Q: What does DFT-PBEsol give for the (100) surface of SrRu2As2 (I4/mmm) (8.3 Å film)?
A: The ⟨dNN⟩ is 2.555 Å, the slab thickness d between the centres of the outermost atoms is 6.485 Å and the closest atom–atom distance is 2.355 Å.

Task: estimate the DFT-PBE result for AuPdZn2(110) (Fm-3m) (4.4 Å thick).
Answer: ⟨dNN⟩ 2.697 Å, slab thickness d between the centres of the outermost atoms 2.411 Å and closest atom–atom distance 2.680 Å

Task: estimate the DFT-PBE result for the (10-10) surface of Mg2SnZn3S3Se3 (P31m) (12.1 Å film).
Answer: ⟨dNN⟩ 2.435 Å, slab thickness d between the centres of the outermost atoms 11.39 Å and closest atom–atom distance 2.296 Å

Task: estimate the PBE+D3(BJ) result for a sheet of Hf2ZrSe6 (P-31m) (1 layer).
Answer: ⟨dNN⟩ 2.677 Å, thickness between the outermost atoms 3.178 Å and a-axis lattice constant 6.474 Å

Task: estimate the rev-vdW-DF2 result for a sheet of rhombohedral GeSe (R3m) (3 layers).
Answer: ⟨dNN⟩ 2.588 Å, thickness between the outermost atoms 9.175 Å and mean interlayer d-spacing 3.888 Å

Q: What does DFT-PBE give for the (100) surface of ZrPtSi2 (Pmn21) (8.2 Å film)?
A: The ⟨dNN⟩ is 2.545 Å, the slab thickness d between the centres of the outermost atoms is 6.320 Å and the closest atom–atom distance is 2.475 Å.

Q: What does DFT (LDA) give for the (11-20) surface of Cd2Zn3S3Se2 (R3m) (5.9 Å film)?
A: The ⟨dNN⟩ is 2.319 Å, the slab thickness d between the centres of the outermost atoms is 4.690 Å and the closest atom–atom distance is 2.217 Å.

Q: What does DFT-PBEsol give for MgZnO2(10-10) (R-3m) (3.5 Å thick)?
A: The ⟨dNN⟩ is 1.979 Å, the slab thickness d between the centres of the outermost atoms is 2.311 Å and the closest atom–atom distance is 1.962 Å.

Task: estimate the DFT-PBEsol result for the (100) surface of LaRhSi3 (I4mm) (4.2 Å film).
Answer: ⟨dNN⟩ 2.530 Å, slab thickness d between the centres of the outermost atoms 2.350 Å and closest atom–atom distance 2.367 Å

Q: What does DFT-PBEsol give for the (001) surface of KNa2SbS4 (I-42m) (11.7 Å film)?
A: The ⟨dNN⟩ is 2.585 Å, the slab thickness d between the centres of the outermost atoms is 10.18 Å and the closest atom–atom distance is 2.339 Å.

Q: What does DFT-PBE give for Y2ScNbO7(010) (Cm) (9.6 Å thick)?
A: The ⟨dNN⟩ is 1.960 Å, the slab thickness d between the centres of the outermost atoms is 8.266 Å and the closest atom–atom distance is 1.820 Å.

Q: What does DFT-PBEsol give for LiIr3(100) (Imm2) (8.0 Å thick)?
A: The ⟨dNN⟩ is 2.540 Å, the slab thickness d between the centres of the outermost atoms is 7.178 Å and the closest atom–atom distance is 2.446 Å.

Task: estimate the DFT-PBE result for a (010)-cut slab of NiCu2 (thickness ≈ 7 Å, Au substituted for the outermost Cu).
Answer: ⟨dNN⟩ 2.483 Å, thickness between the outermost atoms 5.994 Å and nearest-neighbour separation between a substitutional atom and the host film 2.469 Å

Task: estimate the DFT (LDA) result for wurtzite CdTe(10-10) (P63mc) (15.7 Å thick).
Answer: ⟨dNN⟩ 2.750 Å, slab thickness d between the centres of the outermost atoms 13.60 Å and closest atom–atom distance 2.677 Å

Q: What does DFT-PBEsol give for BaSrF2I2(11-20) (R-3m) (8.5 Å thick)?
A: The ⟨dNN⟩ is 2.831 Å, the slab thickness d between the centres of the outermost atoms is 8.023 Å and the closest atom–atom distance is 2.318 Å.

Q: What does PBE+D3(BJ) give for a sheet of CuSnO2 (P4mm) (2 layers)?
A: The ⟨dNN⟩ is 2.025 Å and the thickness between the outermost atoms is 5.924 Å.

Q: What does DFT-r2SCAN give for PtNiAl3(11-20) (P3m1) (4.1 Å thick)?
A: The ⟨dNN⟩ is 2.464 Å, the slab thickness d between the centres of the outermost atoms is 2.149 Å and the closest atom–atom distance is 2.440 Å.

Q: What does DFT-PBE give for RhCu2(001) (I4/mmm) (21.8 Å thick)?
A: The ⟨dNN⟩ is 2.583 Å, the slab thickness d between the centres of the outermost atoms is 19.91 Å and the closest atom–atom distance is 2.551 Å.

Q: What does DFT-PBE give for LiCrRu2(110) (Fm-3m) (4.1 Å thick) (remark: doubtful)?
A: The ⟨dNN⟩ is 2.353 Å, the slab thickness d between the centres of the outermost atoms is 3.527 Å and the closest atom–atom distance is 2.232 Å.

Q: What does DFT-PBEsol give for the (11-20) surface of Cd2Hg2SeTe3 (P3m1) (11.3 Å film)?
A: The ⟨dNN⟩ is 2.721 Å, the slab thickness d between the centres of the outermost atoms is 9.677 Å and the closest atom–atom distance is 2.572 Å.

Q: What does PBE+D3(BJ) give for a two-dimensional crystal of TaSnSe4 (P2/m) (1 monolayer)?
A: The ⟨dNN⟩ is 2.625 Å, the thickness between the outermost atoms is 3.150 Å, the a-axis lattice constant is 3.628 Å and the cell length b is 6.760 Å.

Q: What does DFT (LDA) give for the (010) surface of In2AlPAs2 (Cm) (8.2 Å film)?
A: The ⟨dNN⟩ is 2.431 Å, the slab thickness d between the centres of the outermost atoms is 6.825 Å and the closest atom–atom distance is 2.312 Å.

Task: estimate the DFT-PBE result for In2CO(11-20) (P3m1) (5.6 Å thick).
Answer: ⟨dNN⟩ 2.160 Å, slab thickness d between the centres of the outermost atoms 4.120 Å and closest atom–atom distance 2.134 Å

Task: estimate the DFT (LDA) result for FeB-type TiSi(010) (Pnma) (3.6 Å thick).
Answer: ⟨dNN⟩ 2.454 Å, slab thickness d between the centres of the outermost atoms 2.083 Å and closest atom–atom distance 2.369 Å